Formula  System  Theory  Remark  Bader charge of Hf (ground state) [e]  Bader charge of Hf (with the core hole, counting its charge) [e]  Adsorbate's gain of Bader electrons with the core hole (which overstates the charge transfer)
bare (010) face of beta-Ga2O3  Hf atom (bonded to 4 Cl, and to 2 O of the surface) of intact adsorbed HfCl4, surface coverage 0.73 nm⁻²  r2SCAN on r2SCAN+rVV10 geometries  the surface is metastable, as it has a lower form; at best metastable, as a reacted form is lower; a bond of the surface opens  2.46  2.49  0.40
GaN(10-10), with one F on each top Ga and one H on each top N  Hf atom (in Cl4Hf; bonded to 4 Cl, and to 2 F of the surface) of reacted HfCl4 (turned into Cl4FHf (with F from the slab, on F and Ga)), surface coverage 1.01 nm⁻²  r2SCAN on r2SCAN+rVV10 geometries  other products may be lower  2.48  2.54  0.24